DFT (r2SCAN) predicts that the Rb4TiO4 (10-1) surface (P-1) has a VBM depth below vacuum of 2.8 eV. DFT (r2SCAN) gives the Li2ZnMn3O8 (100) surface (P213) a VBM depth below vacuum of 5.5 eV. DFT (r2SCAN) gives the (0001) surface of BaHfN2 (R-3m) a VBM depth below vacuum of 1.6 eV. DFT (r2SCAN) predicts that the (010) surface of CaLa2ZrO6 (P21/c) has a VBM depth below vacuum of 5.5 eV. r²SCAN+U predicts that the Cu3Ga2W2O12 (100) surface (Pn-3) has a VBM depth below vacuum of 6.5 eV. r²SCAN+U+rVV10 gives the MoSiO5 (001) surface (P4/n) a VBM depth below vacuum of 8.6 eV. r²SCAN+U predicts that the Fe4Sb2O9 (0001) surface (P321) has a VBM depth below vacuum of 5.5 eV. DFT (r2SCAN) gives a (10-10)-oriented surface of tristrontium silicate (Sr3SiO5) (P63mc) a VBM depth below vacuum of 4.3 eV. r²SCAN+rVV10 gives the (001) surface of Ag2HgI4 (P2/m) a VBM depth below vacuum of 5.6 eV. DFT (r2SCAN) predicts that the YWN3 (110) surface (C2/c) has a VBM depth below vacuum of 5.4 eV. DFT (r2SCAN) predicts that the K2C2O4·H2O (101) surface (C2/c) has a VBM depth below vacuum of 5.7 eV. DFT (r2SCAN) gives the KGd(CO3)2 (110) surface (Pmc21) a VBM depth below vacuum of 5.3 eV. r²SCAN+rVV10 gives a (010)-oriented surface of stibioclaudetite (SbAsO3) a VBM depth below vacuum of 6.1 eV. r²SCAN+rVV10 predicts that the Zr5N6F2 (0001) surface (R-3m) has a VBM depth below vacuum of 5.9 eV. DFT (r2SCAN) predicts that the Nb2Mo3O14 (010) surface (Pmn21) has a VBM depth below vacuum of 7.7 eV. r²SCAN+U+rVV10 predicts that the LiCuO2 (100) surface (P21/m) has a VBM depth below vacuum of 6.6 eV. DFT (r2SCAN) gives a (100)-oriented surface of insoluble anhydrite (calcium sulfate) a VBM depth below vacuum of 7.8 eV. DFT (r2SCAN) predicts that a (201)-oriented surface of titanium(IV) nitride (Ti3N4) (C2/m) has a VBM depth below vacuum of 5.7 eV. r²SCAN+rVV10 predicts that a (011)-oriented surface of radium nitrate (Ra(NO3)2) (P-1) has a VBM depth below vacuum of 7.2 eV. DFT (r2SCAN) predicts that the Be4SeS3 (010) surface (Pmn21) has a VBM depth below vacuum of 6.4 eV. DFT (r2SCAN) gives a (11-20)-oriented surface of boron nitride (BN) (R3m) a VBM depth below vacuum of 6.8 eV. DFT (r2SCAN) predicts that a (001)-oriented surface of gallium vanadate (GaVO4) (C2/m) has a VBM depth below vacuum of 8.6 eV. DFT (r2SCAN) gives the rocksalt magnesium sulfide (100) surface (Fm-3m) a VBM depth below vacuum of 5.7 eV. r²SCAN+rVV10 predicts that the (100) surface of SrLa5ZnW2O13Cl5 (P-1) has a VBM depth below vacuum of 6.6 eV.